Simulation summary

Within HSE06+D3(BJ), YLu2F3Br6 in C2/m, monoclinic (under uniaxial strain of +1% in the [001] direction, other dimensions fixed) is found to have a lowest optical phonon frequency at Γ (imaginary shown as negative) of 40.44 1/cm.

Mg4HgO5 in I4/m was studied in PET-MAD-S 1.6 (machine-learned potential), where its lowest optical phonon frequency at Γ (imaginary shown as negative) equals 99.10 1/cm.